Calculated properties

Formula	Symmetry	System	Method	Calculated energy gap [eV]
LaPtI	P3̄m1	biaxially strained by +2.25% in the (0001) plane	M06-SX	1.24